[DFT (r2SCAN)] amorphous In-Zn-O with In:Zn = 1:2, Zn atom (neighbours O at 1.95, 2.01, 2.18 and 2.44 Å; H at 1.63 Å; nearest metal Zn at 2.65 Å; 1.63 Å from the defect) at interstitial H (charge -1; as H on metal; nearest metals Zn at 1.6 Å, Zn at 1.7 Å, In at 2.8 Å, Zn at 2.8 Å and Zn at 3.3 Å) (remark: such values missed their lab check; a learned potential made the glass; usually not the lowest form at this charge): quadrupole coupling C_Q of ⁶⁷Zn = 29.6 MHz, field-gradient asymmetry η = 0.65
[RPBE at r²SCAN's lattice] ordered Hf0.5Zr0.5O2 in Pc, #7, La-H pair (La_Zr–H_i), polar orthorhombic phase, Hf and Zr in alternate (001) planes, charge -2, C1 symmetry, local vibrational mode: the 3rd highest of 3: harmonic wavenumber (96-site cell, one k-point) = 1112 cm-1
[a mean-field microkinetic model on r²SCAN+rVV10//rev-vdW-DF2 (worse than guessing on published processes)] thermal ALD of IrAl on Al/Ir-terminated IrAl(110) from Ir(acac)3, then Al(CH3)2Cl, then H2, doses: 10 Pa for 2 s then 100 Pa for 10 s then 100 Pa for 10 s, with 5 s purges, acac: acetylacetonate (remark: this model missed its lab check; the model has no sink for the precursor's carbon, so any that stays limits growth; some by-products' volatility is assumed; saturation is unsure, as dense layers rebuild the surface; no growth of IrAl; that may be false, as this functional puts deposition too far uphill; not yet steady): net Al growth per cycle (400 °C) = 0.033 atoms/nm², net Ir growth per cycle (400 °C) = 0.010 atoms/nm²
[hybrid DFT (HSE06)] an N dangling bond (backed by two Si) near the interface of Si3N4 on the polar faces of GaN, 5.4 Å into the amorphous Si3N4 from interface 1, the Ga face, (0001), of GaN against Si3N4 (remark: one site in one model; shallow levels aren't counted): stable charge with the Fermi level at the VBM of GaN = 1 e, stable charge with the Fermi level at the CBM of GaN = -1 e
[DFT (PBEsol)] H-terminated Si(100)-(2×1) (one H per dimer atom), band of the antisymmetric deformation of CH3 bonded to C (mixed with the C-O stretch of O bonded to C and Ir; 9 modes per cell) at the reacting site after the step Si-H* + Ir(acac)3 → Si-Ir(acac)2* + Hacac, simulation cell of 1.2 nm² (remark: the product may have lower forms): harmonic wavenumber (intensity-weighted mean) = 1394 cm-1
[DFT (r2SCAN)] wurtzite AlN in P63mc, Sc on Al's site next to interstitial N, charge -1, atom: Al with 5 N at 1.88 to 1.93 Å, 1.9 Å from the defect: Bader charge of Al (ground state) = 2.42 e, change in the Bader charge of Al (from the perfect crystal) = 0.02 e
[HISS + one-dimensional multiphonon theory with HSE06 coupling] 4H-SiC, S-vacancy pair (S_C–V_Si), hk configuration, C(h) and Si(k) sites, total magnetic moment 2 μ_B for q = 0 and 1 μ_B for q = -1 (remark: the spin is unsure; from an extrapolated curve; such values missed their lab check badly, and real capture can be far faster): direct multiphonon capture cross-section at 300 K (electron capture at charge 0) = 8.3e-20 cm²
[HSE06 on r²SCAN geometries] amorphous In-Ga-Zn oxide (In:Ga:Zn = 2:1:1), O atom (bonded to 2 In and 2 Zn; 3.28 Å from the defect) at interstitial H (charge -1; as H on metal; nearest metals In at 1.8 Å, Ga at 1.9 Å, Ga at 2.7 Å, Ga at 3.2 Å and In at 3.2 Å) (remark: such values missed their lab check; a learned potential made the glass; the structure isn't a minimum in HSE06; usually not the lowest form at this charge; includes a lasting rearrangement of the glass; the sign means little, as η is near 1): quadrupole coupling C_Q of ¹⁷O = 2.06 MHz
[optB86b-vdW on r²SCAN geometries] MoP in P-6m2, #187, Bi incorporated on the Mo sublattice (Bi_Mo) (remark: not checked against measurements): solution energy (against bulk Bi and bulk Mo) = 5.79 eV
[ωB97M-V/SMD//B3LYP-D4] hydrolytic Si–O scission aided by H3PO4(aq) in the Si(CH3)2(OH)-OH cluster representing a low-k SiCOH dielectric, extra explicit waters: 3, etchant: 1 M, mechanism: associative, path: alternative to the lowest found (remark: this method missed its lab check): Gibbs energy barrier at 25 °C (largest rise from the reactants or any minimum reached first) = 85.9 kJ/mol
[DFT (r2SCAN)] TiSi2 in Fddd, #70, P_i migration, at rest P takes a site of Si and pushes that atom out, with a the shortest axis and c the longest, at the highest saddle for diffusion along [100], P next to 4 Si and 5 Ti, host Si displaced off the lattice sites: shortest P-Si distance = 2.19 Å, shortest P-Ti distance = 2.50 Å, distance of P from the nearest ideal Si site (a vacated one) = 0.29 Å
[DFT (r2SCAN)] polar orthorhombic (Pca21) Hf0.75Zr0.25O2 with Si on 6.25% of the cation sites, stress-free, one quasi-random Hf23Zr7Si2O64 cell, uniform polarization reversal with oxygen crossing the cation planes, through Pbcm (remark: not checked against measurements): switching barrier = 196.1 meV per formula unit, energy of the reversed state relative to the start, with the dopants left in place = -0.8 meV per formula unit, spontaneous polarization (half the charge switched along c) = 83.9 μC/cm²
[r²SCAN+rVV10] a shorted capacitor of polar (Pca21) Hf0.5Zr0.5O2 (001) between Ta-ended TaN(111) electrodes, 8 cation planes thick, ordered alloy, rock-salt TaN strained to fit the film, abrupt single-domain model, polarization counted from cubic fluorite, with 1/2 H added for each outermost cation at its top interface, polarized toward the top interface, at the interface that the polarization points away from (remark: not checked against measurements; an electrode reconstructed): distance from the film's outermost cations to the electrode's first plane = 2.81 Å, buckling of the electrode's first plane = 0.18 Å, Bader charge of the nearer half of the electrode = 4.98 e/nm², mean Bader charge of the film's outermost O = -1.35 e, greatest height of the film's O beyond its outermost cations = 1.60 Å
[PBEsol ΔSCF on r²SCAN geometries] C-type Y2O3, F-Si pair (F_O–Si_Y), charge +2, on the Y site with 6 O at 2.25 to 2.33 Å, atom: O with 1 Si at 1.69 Å and 3 Y at 2.42 to 2.54 Å, 1.7 Å from the defect (remark: such values missed their lab check): core-level O 1s binding-energy shift (relative to the perfect crystal) = 1.61 eV
[ωB97X-D3(BJ)] transition state of the gas-phase oxygen transfer Mo(EtCp)2 + N2O → MoO(EtCp)2 + N2, on the triplet surface: magnitude of the imaginary frequency = 501 cm-1, total Hirshfeld charge on the first reactant's atoms = 0.37 e, net spin population on the first reactant's atoms = 1.02
[rev-vdW-DF2] GaAs(110) with all Ga on-top sites singly occupied by OH and all As on-top sites by H, band of the Ga-O stretch of OH bonded to Ga (5 modes per cell) at the reacting site before the step O-H* + MoO2Cl2 → O-MoO2Cl* + HCl, simulation cell of 1.4 nm² (remark: not checked against measurements): infrared intensity (per cell, field normal to the surface) = 75 km/mol